| Compound | Space group | System | expt. | Theory | Calculated minimum direct band gap [eV] |
|---|---|---|---|---|---|
| CaCd2Sb2 | P-3m1 | P = 4 GPa | - | HSE06 | 1.023 |
| ordered Cs0.25Rb0.75HSe | P1 | - | - | WC | 2.538 |
| Ca2Nb2O7 | Cmc2_1 | using the Sr2Nb2O7 cell parameters | - | HISS | 5.404 |
| ZnIn2SnN4 | I-4 | - | - | mBJ | 0.796 |
| ilmenite-type ZnTiO3 | R-3 | +1.2% biaxial strain parallel to (0001) | unstrained ZnTiO3 (R-3): band gap = 3.06 eV | LDA+U | 3.299 |
| SrLaPSe | R3m | -0.8% biaxial strain parallel to (0001) | - | HSE06 | 1.842 |
| Sn2Ge3SeTe4 | Imm2 | - | - | HISS | 0.589 |
| K2LiIrBr6 | P-3m1 | - | - | HSE06 | 3.083 |
| MgZn2SeTe2 | P3m1 | uniaxial ε_[0001] = +3.6%, ε⊥ = 0 | - | r2SCAN | 0.910 |
| ordered Cd0.75Zn0.25Se0.75Te0.25 | Pm | - | - | LC-ωPBE | 6.200 |
| Li2MgCdBiSb | Pmm2 | - | - | r2SCAN | 0.784 |
| M'-LuTaO4 | P2/c | +2.4% biaxial strain in the (100) plane | - | DD-RSH-CAM | 7.316 |